Ga2Mn2Cu2Se5S (P1) / PBEsol (remark: not the ground state) / largest spin moment on one atom: 4.161 μB / energy of mixing from CuMnGaS3 and CuMnGaSe3 in the Cm structure: -1.403 meV/atom
TiInTl2Cl6 (R-3), substitutional Pt on the Ti site (Pt_Ti), 1 in 4 / r²SCAN+rVV10 / largest spin moment on one atom: 0.843 μB
FeBaTeO6 (P312) / AM05 / largest spin moment on one atom: 1.742 μB
LiUO3 (R3c), (11-20) surface, 8.1 Å film / HSE06 / largest spin moment on one atom: 0.865 μB
lime (CaO), substitutional Ir on the Ca site (Ir_Ca), 1 in 16 / r²SCAN (remark: doubtful: differences from other cells or methods may come from unequal k-meshes, smearings or other settings) / largest spin moment on one atom: 0.664 μB
low quartz (SiO2), substitutional Re on the Si site (Re_Si), 1 in 9 / r²SCAN (remark: doubtful: differences from other cells or methods may come from unequal k-meshes, smearings or other settings) / largest spin moment on one atom: 0.505 μB
VMg2I6 (P-31m) / r²SCAN+D3(BJ) / largest spin moment on one atom: 2.781 μB
pyrochlore Pt2Nd2O7 / TASK / largest spin moment on one atom: 2.880 μB
CuCsC2 (P4_2/mmc), neutral missing Cu atom (V_Cu), 32-atom cell / r²SCAN+D3(BJ)-ATM (remark: doubtful: differences from other cells or methods may come from unequal k-meshes, smearings or other settings) / largest spin moment on one atom: 0.147 μB
natrochalcite-type NaH3Co2Mo2O10 / r²SCAN+rVV10 / largest spin moment on one atom: 2.652 μB
PdCrO4 (I41md) / HISS / largest spin moment on one atom: 1.838 μB
Rb2LiCrI6 (P-3m1), (10-10) surface, 13.6 Å film / TASK / largest spin moment on one atom: 3.528 μB
AgAu2Mn (I-4m2), (100) facet, 4.0 Å film / TASK / largest spin moment on one atom: 4.526 μB
NiCsBr3 (P6_3/mmc), (11-20) facet, 14.8 Å film / PBEsol / largest spin moment on one atom: 1.372 μB
spinel VMg2O4 / HSE06 / largest spin moment on one atom: 0.811 μB
MnCd4Se4Te (I-4) / r²SCAN+rVV10 / largest spin moment on one atom: 4.451 μB
Al3Sc5N8 (P4mm), neutral missing Al atom (V_Al) (site 2 of 2), 32-atom cell / PBEsol / largest spin moment on one atom: 0.140 μB
Mo2VS4 (P-1) / HSE06 (remark: doubtful) / largest spin moment on one atom: 2.280 μB
MnO2, (001) thin film, about 10 Å thick / BEEF-vdW (remark: not the ground state) / largest spin moment on one atom: 2.824 μB
BaIrSbO6 (P312) / BLYP / largest spin moment on one atom: 1.043 μB
NiRhF6 (P312) / HLE17 / largest spin moment on one atom: 1.727 μB
La2CN3Cl (Cmmm), substitutional Te on the Cl site (Te_Cl), 1 in 4 / HSE06 / largest spin moment on one atom: 0.178 μB
CuAgCs2O4 (Amm2), neutral missing Cu atom (V_Cu), 32-atom cell / r²SCAN (remark: doubtful) / largest spin moment on one atom: 0.749 μB
CrPdNa2F7 (Imma) / r²SCAN (remark: doubtful: the run may have ended in a false, metastable or unconverged electronic or spin state) / largest spin moment on one atom: 0.895 μB